DFT results

- Mg2SSe (#160): r2SCAN+rVV10 mass per unit volume 2.74 g/cc, decomposition energy ΔE_d (compound minus competing phases) 51 meV atom⁻¹, E_coh per atom 3.89 eV/atom
- Sb3Se2 (R-3m): r2SCAN+rVV10 mass per unit volume 6.27 g/cc, decomposition energy ΔE_d (compound minus competing phases) 68 meV atom⁻¹, E_coh per atom 2.88 eV/atom, D(E_F) 0.58 per eV per atom
- GaMg2N4P (#7): vdW-DF-cx mass per unit volume 3.83 g/cc, decomposition energy ΔE_d (compound minus competing phases) -3 meV atom⁻¹
- InSbTe3 (#62): r2SCAN+rVV10 mass per unit volume 5.90 g/cc, decomposition energy ΔE_d (compound minus competing phases) 36 meV atom⁻¹, E_coh per atom 2.83 eV/atom
- Bi4O7 (#2): r2SCAN meta-GGA mass per unit volume 9.15 g/cc, decomposition energy ΔE_d (compound minus competing phases) -13 meV atom⁻¹, E_coh per atom 3.83 eV/atom
- Li2MgSe4Si (#31): r2SCAN+rVV10 mass per unit volume 3.41 g/cc, decomposition energy ΔE_d (compound minus competing phases) 3 meV atom⁻¹, E_coh per atom 3.71 eV/atom
- Ag2PbS3 (#36): r2SCAN meta-GGA mass per unit volume 5.64 g/cc, decomposition energy ΔE_d (compound minus competing phases) 133 meV atom⁻¹, E_coh per atom 3.06 eV/atom, D(E_F) 0.02 per eV per atom
- MgNiO3 (#194): r2SCAN+U mass per unit volume 4.34 g/cc, decomposition energy ΔE_d (compound minus competing phases) 548 meV atom⁻¹